{"compound": "SnGe3Se4", "space_group": "C2/m, No. 12", "system": "(001) in-plane biaxial strain of -1%", "method": "PET-OMat-S (machine-learned potential)", "E(ε) − E(0) [meV per atom]": 1.487, "⟨σ∥⟩ (tension positive) [GPa]": -0.994}
{"compound": "rhombohedral BaTiO3", "space_group": "R3m", "system": "+1.5% biaxial strain in the (0001) plane", "method": "WC", "E(ε) − E(0) [meV per atom]": 5.683, "⟨σ∥⟩ (tension positive) [GPa]": 4.577}
{"compound": "In2TeS", "space_group": "Ima2", "system": "+2.25% shear strain between [100] and [010]", "method": "GGA-PBE", "E(ε) − E(0) [meV per atom]": 0.462, "shear stress [GPa]": 0.215}
{"compound": "1T-HfSe2", "space_group": "P-3m1, No. 164", "system": "(0001) in-plane biaxial strain of -3%", "method": "DFT-LDA", "E(ε) − E(0) [meV per atom]": 19.50, "⟨σ∥⟩ (tension positive) [GPa]": -4.278}
{"compound": "SnSi3Ge4", "space_group": "Amm2", "system": "+2.4% biaxial strain in the (010) plane", "method": "GFN1-xTB (tight binding)", "E(ε) − E(0) [meV per atom]": 10.82, "⟨σ∥⟩ (tension positive) [GPa]": 2.910}
{"compound": "Co3Cu", "space_group": "I4/mmm", "system": "-1.6% biaxial strain in the (110) plane", "method": "GGA-PBEsol", "remark": "doubtful", "E(ε) − E(0) [meV per atom]": 7.278}
{"compound": "AlGaF6", "space_group": "R-3", "system": "+2.25% biaxial strain in the (0001) plane", "method": "PBE+D3", "E(ε) − E(0) [meV per atom]": 1.983, "⟨σ∥⟩ (tension positive) [GPa]": 1.214}
{"compound": "Ba3ZrTi2O9", "space_group": "Cmmm, No. 65", "system": "uniaxial strain ε = -1.6% along [100]", "method": "GGA-PBE", "E(ε) − E(0) [meV per atom]": 2.988, "applied uniaxial stress (σ > 0 for tension) [GPa]": -4.184}
{"compound": "Li3PS4", "space_group": "I-42m, No. 121", "system": "uniaxial strain ε = -1% along [110]", "method": "RPBE+D3", "E(ε) − E(0) [meV per atom]": 0.164, "applied uniaxial stress (σ > 0 for tension) [GPa]": -0.243}
{"compound": "Pb2ZrTiO6", "space_group": "Pmm2", "system": "-2.4% biaxial strain in the (010) plane", "method": "PET-MAD-S 1.6 (machine-learned potential)", "E(ε) − E(0) [meV per atom]": 10.77, "⟨σ∥⟩ (tension positive) [GPa]": -5.549}
{"compound": "TbN", "space_group": "Fm-3m", "system": "+1.6% uniaxial strain along [111], other dimensions held", "method": "PET-OMat-S (machine-learned potential)", "E(ε) − E(0) [meV per atom]": 3.861, "applied uniaxial stress (σ > 0 for tension) [GPa]": 4.996}
{"compound": "α-quartz BeF2", "system": "(0001) in-plane biaxial strain of +1.5%", "method": "MACE-MPA-0+D3(BJ) (machine-learned potential)", "E(ε) − E(0) [meV per atom]": 0.980, "⟨σ∥⟩ (tension positive) [GPa]": 0.879}